PET-OMat-S (machine-learned potential) gives CdZnO2 (No. 122) an average volume per atom of 15 Å^3/atom.